First-principles data

Task: estimate the r²SCAN+rVV10 result for C3H9ClN2O2 (P21).
Answer: mean Bader atomic volume of carbon 6.2 Å^3, mean Bader atomic volume of hydrogen 3.9 Å^3, mean Bader atomic volume of oxygen 17.2 Å^3, mean Bader atomic volume of nitrogen 14.5 Å^3 and mean Bader atomic volume of chlorine 34.7 Å^3

Q: What does r2SCAN give for BaF6Nb (R-3m)?
A: The mean Bader atomic volume of barium is 23.5 Å^3, the mean Bader atomic volume of niobium is 10.0 Å^3 and the mean Bader atomic volume of fluorine is 14.7 Å^3.

Task: estimate the r2SCAN result for Mn2Pd2Au3 (C2/m).
Answer: mean Bader atomic volume of manganese 11.1 Å^3, mean Bader atomic volume of palladium 16.4 Å^3 and mean Bader atomic volume of gold 19.1 Å^3

Task: estimate the r2SCAN result for Y3Co4Al4 (I-43m).
Answer: mean Bader atomic volume of yttrium 16.6 Å^3, mean Bader atomic volume of cobalt 22.5 Å^3 and mean Bader atomic volume of aluminum 13.3 Å^3

Task: estimate the r2SCAN result for AlGa3Ti5 (P63/mcm).
Answer: mean Bader atomic volume of titanium 12.3 Å^3, mean Bader atomic volume of gallium 21.4 Å^3 and mean Bader atomic volume of aluminum 17.6 Å^3

Q: What does r²SCAN+rVV10 give for Cr2Se6U (C2/m)?
A: The mean Bader atomic volume of chromium is 10.8 Å^3, the mean Bader atomic volume of uranium is 18.8 Å^3 and the mean Bader atomic volume of selenium is 29.0 Å^3.

Q: What does r2SCAN give for Y4ScIr5 (P4/mmm)?
A: The mean Bader atomic volume of yttrium is 13.5 Å^3, the mean Bader atomic volume of scandium is 9.8 Å^3 and the mean Bader atomic volume of iridium is 25.7 Å^3.

Task: estimate the r²SCAN+rVV10 result for Sr8As5P (I-4).
Answer: mean Bader atomic volume of strontium 20.3 Å^3, mean Bader atomic volume of arsenic 42.1 Å^3 and mean Bader atomic volume of phosphorus 40.1 Å^3

Task: estimate the r²SCAN+rVV10 result for KPbCl3 (Cmcm).
Answer: mean Bader atomic volume of potassium 21.1 Å^3, mean Bader atomic volume of lead 24.0 Å^3 and mean Bader atomic volume of chlorine 34.2 Å^3

Task: estimate the r2SCAN result for AgCaMg2 (P4/nmm).
Answer: mean Bader atomic volume of calcium 16.1 Å^3, mean Bader atomic volume of magnesium 19.0 Å^3 and mean Bader atomic volume of silver 46.3 Å^3

Task: estimate the r2SCAN result for V2Pt9Al (P4/mmm).
Answer: mean Bader atomic volume of vanadium 9.1 Å^3, mean Bader atomic volume of platinum 17.1 Å^3 and mean Bader atomic volume of aluminum 5.4 Å^3

Task: estimate the r2SCAN result for La4Pd4Sr (I4/m).
Answer: mean Bader atomic volume of strontium 25.7 Å^3, mean Bader atomic volume of lanthanum 27.6 Å^3 and mean Bader atomic volume of palladium 36.2 Å^3

Task: estimate the r²SCAN+U result for Cs2NpO6Sr2 (C2/m).
Answer: mean Bader atomic volume of cesium 34.4 Å^3, mean Bader atomic volume of strontium 17.7 Å^3, mean Bader atomic volume of neptunium 14.3 Å^3 and mean Bader atomic volume of oxygen 17.5 Å^3

Q: What does r2SCAN give for Ni8Zn (I4/mmm)?
A: The mean Bader atomic volume of nickel is 10.8 Å^3 and the mean Bader atomic volume of zinc is 10.3 Å^3.

Q: What does r²SCAN+rVV10 give for GaTe4Zn2 (I-42m)?
A: The mean Bader atomic volume of zinc is 16.8 Å^3, the mean Bader atomic volume of gallium is 18.1 Å^3 and the mean Bader atomic volume of tellurium is 38.3 Å^3.

Task: estimate the r²SCAN+rVV10 result for La4Sb5Y (I4/m).
Answer: mean Bader atomic volume of lanthanum 24.2 Å^3, mean Bader atomic volume of yttrium 17.9 Å^3 and mean Bader atomic volume of antimony 44.6 Å^3